With GGA-PBEsol, we obtain for In_Ag[0] (11-fold site) in trigonal Ni4Ag3In3 (No. 164) (30-atom supercell, referenced to the pure elements) an E_form of -0.68 eV.
Calculations on a neutral Sc vacancy (next to 6 Hf and 6 Sc) in Sc7Hf2 (P-31m) (27-atom cell, Sc-rich) with HSE (remark: doubtful: it includes the strain energy of another functional's geometry) yield an E_form of 2.48 eV.